Calculated properties

[r2SCAN+rVV10] a 3-atom Nb cluster on bare RuAl(110), lowest form found, unreacted with the surface (remark: this method missed its lab check; the program warned about an electronic state; the slab's magnetism may be an artefact): E_b = [n E_adatom/slab − E_cluster/slab − (n − 1) E_slab]/n = -0.10 eV, ΔE for detaching one adatom to infinite separation on the surface = 0.14 eV, E_form per atom (vs. bulk metal) = 0.53 eV, E_b = (E_slab + n E_atom − E_cluster/slab)/n = 6.23 eV
[r2SCAN+rVV10] amorphous InGaZnO₄ slab bearing 6.9 OH per square nanometer of surface, band of the Ga-O stretch of OH bonded to Ga (the lower in wavenumber of 2 such; one mode per cell) at the reacting site after the step O-H* + AlMe3 → O-AlMe2* + CH4, A_cell = 1.2 nm² (remark: not checked against measurements; one small patch, and a learned potential made the glass; the product may have lower forms): IR intensity per cell with the field normal to the surface = 8.4 km/mol
[r2SCAN+rVV10] a single Mo adatom on two layers of pseudomorphic Ru on Pt(111) (remark: the added element's arrangement is assumed): shortest distance to an Ru atom at the transition state of the lowest-barrier hop = 2.27 Å, h_TS of the easiest hop (zero at the clean surface's outermost atom) = 1.52 Å, Bader charge at the transition state of the lowest-barrier hop = 0.51 e, absolute Hirshfeld spin moment of the adatom at the saddle point of the easiest hop = 0.00 μB
[PBEsol on HSE06 geometries] monoclinic HfO₂ (#14), carbon–copper defect pair (C_O–Cuᵢ), charge state 0, total spin 1/2, O site with CN = 4 (avg. O–Hf 2.20 Å), point group ≈ C1: total spin population on the C atoms = 0.55 electrons, total spin population on the Cu atoms = 0.13 electrons, total spin population on the Hf atoms = 0.11 electrons, total spin population on the O atoms = 0.21 electrons